Computed values

[HSE06] BN [F4̄3m, no. 216], Co_B center, charge 0, spin 1, about Cs symmetry, nucleus: Co with 4 N at 1.77 to 1.79 Å, part of the defect and with the most spin: net spin on the atom (in its Voronoi cell) = 1.638 electrons, net s spin on the atom (in its PAW sphere) = 0.005 electrons, net p spin on the atom (in its PAW sphere) = 0.125 electrons, net d spin on the atom (in its PAW sphere) = 1.482 electrons
[HSE06] beta-Ga₂O₃ [C2/m, no. 12], (Zn_Ga–Mg_Ga) defect complex, charge -1, spin 1/2, on the Ga site with 4 O at a mean 1.84 Å and the Ga site with 6 O at a mean 2.00 Å, about C1 symmetry, nucleus: Ga with 6 O at 1.94 to 2.10 Å, 3.4 Å from the atom with the most spin (remark: the isotropic part lacks core polarization): principal ⁶⁹Ga hyperfine value (smallest in size) = -9.95 MHz, principal ⁶⁹Ga hyperfine value (middle in size) = -11.1 MHz, principal ⁶⁹Ga hyperfine value (largest in size) = -11.3 MHz